Computed values

| Formula | Space group | Theory | Remark | Formation energy from the elements [eV atom⁻¹] |
|---|---|---|---|---|
| Ta6PbSn | Pm-3 | WC | doubtful: it includes the strain energy of another functional's geometry | 0.08 |
| CuBiCl4 | C2/m | PBE+D3(BJ) | - | -0.79 |
| Ca2TaTiO6 | Fm-3m | MACE-MPA-0 (machine-learned potential) | - | -3.12 |
| W2CSi | R-3m | r2SCAN+rVV10 | - | 0.15 |
| W2Se3S | Cm | PET-OMAD-S (machine-learned potential) | doubtful: it includes the strain energy of another functional's geometry | -0.67 |
| LiFeZr2O6 | Amm2 | DFT (PBEsol) | not the ground state | -2.38 |
| TiWCSi | R3m | LAK | doubtful: it includes the strain energy of another functional's geometry | -0.24 |
| Bi4Ti3O12 | C2/m | SevenNet-l3i5 (machine-learned potential) | - | -2.08 |
| PdCoSi4 | R-3m | DFT (PBE) | doubtful: it includes the strain energy of another functional's geometry | -0.33 |
| GdPtGe3 | Cmmm | PBE+U | - | -0.61 |
| Ba2ZrTiO6 | Amm2 | DFT (PBE) | - | -3.18 |
| LiAg2 | P-3m1 | DFT (r2SCAN) | - | -0.09 |
| Sn3Ge4Se4Te3 | R3m | rev-vdW-DF2 | doubtful: it includes the strain energy of another functional's geometry | -0.26 |
| InAl5As6 | P3m1 | DFT (PBEsol) | - | -0.38 |
| Sn2S3Se | P2/m | PET-OMAD-S+D3(BJ) (machine-learned potential) | - | -0.53 |
| Pd2MnNiO4 | C2/m | DFT (r2SCAN) | doubtful: it includes the strain energy of another functional's geometry | -1.22 |